Computed values

formula, symmetry, case, method, remark, result
amorphous In-Ga-Zn-O (In:Ga:Zn = 3:2:1), -, "Zn atom (bonded to 3 O; to 4 O without the defect; 1.86 Å from the defect) at an O vacancy (charge 0; the missing O was bonded to 1 In, 1 Ga and 2 Zn; nearest metals In at 1.7 Å, Zn at 1.9 Å, Zn at 2.2 Å, Ga at 2.6 Å and In at 3.6 Å)", LAK on r²SCAN geometries, such values missed their lab check; a learned potential made the glass; includes a lasting rearrangement of the glass, quadrupole coupling C_Q of ⁶⁷Zn 19.8 MHz
a-InZnO (In:Zn = 2:1), -, "O atom (neighbours In at 2.08 Å (which has 5 O), In at 2.09 Å (5 O), In at 2.13 Å (5 O); 2.63 Å from the defect) at an O vacancy holding one H (charge +1; as H on metal; the missing O was bonded to 3 In and 1 Zn; nearest metals In at 2.1 Å, In at 2.2 Å, In at 2.5 Å, Zn at 2.7 Å and In at 3.6 Å)", r²SCAN ΔSCF, "not checked against measurements; a learned potential made the glass; includes a lasting rearrangement of the glass; without the cell's charged background, about 0.2 eV higher per unit of positive charge", core-level O 1s binding-energy shift (relative to its element's mean in the defect-free film) -0.09 eV
atomic H adsorbed on Al-terminated RuAl(100) precovered with 13.6 H per nm², -, 1.61 nm² cell, rev-vdW-DF2, this method missed its lab check on clean surfaces; the clean surface's cell may differ in width, change in adsorption energy from the clean surface (positive if weaker) -0.06 eV
Si(111) terminated with 1 ML F (one per top Si atom) and carrying an extra 1.7 F/nm², -, "removal of one surface atom as SiF2(g), surface area of 1.15 nm² per cell", rev-vdW-DF2//r²SCAN+rVV10, "not checked against measurements; a rebuilt layer, which a real surface needn't reach; an upper bound", "removal energy (at the easiest site found, with any ligands taken from the surface) 2.11 eV"
clean Ge(100)-p(2×2) with buckled dimers, -, "C atom (in C4H10Ga; bonded to 3 H and C; one of 2 alike) of reacted GaEt3 (split into C4H10Ga (on Ge) and C2H5 (on Ge)), adsorbed at an areal density of 0.78/nm²", r²SCAN+rVV10, other products may be lower, shortest bond length C-H 1.09 Å; longest bond length C-H 1.10 Å; bond length C-C 1.52 Å; height above the adsorbate-free surface's top heavy atom 2.9 Å
(101)-oriented alpha-cristobalite SiO2 with 4.9 Q3 Si-OH surface sites per nm², -, "band of the bend of CH bonded to two C and Ru (the 8th highest in wavenumber of 8 such; 2 modes per cell) at the reacting site after the step Ru(chd)(CO)3 → Ru(chd)(CO)2* + CO (chd = 1,3-cyclohexadiene), in-plane cell area of 1.6 nm²", rev-vdW-DF2, such values missed their lab check in r2SCAN+rVV10; the product may have lower forms, harmonic wavenumber (intensity-weighted mean) 822 cm-1
gallium phosphide (GaP), -, "Ag interstitial defect, Δμi = 0 for all elements, relative to the elemental phases", r²SCAN with HSE06 band edges, a lower state may be missing; not checked against measurements, formation energy with Fermi level in mid gap 2.79 eV; most stable charge with Fermi level in mid gap 1 e
"aqueous conversion of [Sn(NH3)(H2O)4]²⁺ (roughly square pyramidal, singlet) to [Sn(NH3)(H2O)5]²⁺ (pentagonal pyramidal, singlet)", -, H₂O(l) used to balance the equation, ωB97M-V/SMD//B3LYP-D4 with no outer waters, not checked against measurements, standard Gibbs energy change at 25 °C 3.9 kJ/mol
single-layer NbOI2 sheet with the NbOI2-type lattice, -, "at +2% strain along the halogen-bridged axis with the other axis held, uniform polarization reversal at fixed lattice", r²SCAN+rVV10, not checked against measurements, switching barrier 10.51 meV per 8-atom cell
carbon (C), Fd-3m, "substitutional Zn, 1×10^20 uncharged defects per cm³, each with 2 unpaired electrons", HSE06 (partly with r²SCAN force constants) + T-matrix and Boltzmann transport, "the same calculation in r2SCAN missed its lab check; leaves out scattering by the defect's spin or reorientation; rough, as its spin state depends on the k-points", lattice thermal conductivity at 300 K (with only the defect's mass change) 694 W/(m K); lattice thermal conductivity at 300 K (with only the defect's force-constant change) 379 W/(m K)
indium phosphide (InP), -, "vacancy–N defect pair (V_P–N_P), q = -1, point group C1", r²SCAN, -, "mean distance from N to 4 In neighbours (for the defect's N, 64-site cell, one k-point) 2.248 Å; net spin moment 0 μB"
substitutional Sb at the Ni site 3.3 Å below the Ni/Si-terminated NiSi(010) surface, -, "shortest axis b, longest axis c", RPBE on rescaled rev-vdW-DF2 geometries, "the same calculation in rev-vdW-DF2 missed its lab check on pure metals; metastable, as a structure with a displaced host atom lies over 1 eV lower", "substitution energy (Sb taken from gaseous SbH3 minus 3/2 H2, Ni returned to ferromagnetic solid Ni) 3.21 eV; segregation energy (from the like site 5.0 Å deep, negative if this site is favored) -0.17 eV"
non-crystalline Ta3N5, -, "reaction Ta-N + H2S → Ta-SH + H-N of one molecule with one Ta-N bond, at one representative 2.09 Å Ta–N bond, attacked Ta coordinated by 5 N, leaving N by 4 Ta at 97°, 99° and 148° to that bond", transition-state theory on r²SCAN+rVV10, not checked against measurements; a learned potential made the glass; other bonds change too; may be several orders of magnitude too high; the search is unsure in glasses with a metal; the attacked bond doesn't fully break; no tunnelling or back reaction, "log10 of the rate constant in s⁻¹ (once the molecule is beside the bond, 25 °C) 8.0; log10 of the rate per bond in s⁻¹ (in equilibrium with the gas at 1 bar, 25 °C) -28.1"
clean aluminum (111) surface, -, "ordered monolayer of the carboxylic acid C13H10O2 (R-COOH → RCOO* + ½ H2, R = biphenyl-4-yl), areal density 4.84 nm⁻², 2-molecule supercell", optB88-vdW on rev-vdW-DF2 geometries, this kind of calculation missed its lab check; such changes were mostly too negative; noisy by about 0.05 eV; a thicker slab binds a little more weakly, change in work function on coating -1.52 eV
(001)-oriented monoclinic HfO2 after surface hydroxylation (7.6 × 10¹⁴ OH/cm² in bridging sites), -, "Cl atom (bonded to Al, and to Hf of the surface) of intact adsorbed AlCl3, adsorbed at an areal density of 0.95/nm²", PBEsol ΔSCF on r²SCAN+rVV10 geometries, "its lab check passed, but had no case like this; at best metastable, as a reacted form is lower", "core-level Cl 2p3/2 binding energy (from the vacuum level of the adsorbate-free surface, calibrated to one measured line) 204.41 eV"
2H-WS2 (P63/mmc) with V on 3.12% of the W sites (5.7×10²⁰ cm⁻³), -, "bulk layered crystal, periodic array of neutral dopants, at the undoped r2SCAN+rVV10 lattice, no spin-orbit coupling", TASK on r²SCAN+rVV10 geometries, not checked against measurements, calculated band gap of the undoped host 1.374 eV